Computed values

formula; symmetry; theory; incompressibility [GPa]
LuAuOS; Cmme, No. 67; PBEsol; 100
Cs2CaSe2; Ibam, No. 72; PET-OMAD-S (machine-learned potential); 17
SrPdF6; R-3, No. 148; PBEsol; 11
BeAg2Br4; I-42m; PBEsol; 18
LaRh2Zn3; P6/mmm; HISS; 115
Ag2PbSiS2Se2; C2, No. 5; r2SCAN; 38
ordered Mg0.75Cd0.25O; R-3m, No. 166; MACE-MPA-0 (machine-learned potential); 143
SrRuZn; P-6m2, No. 187; HSE06; 59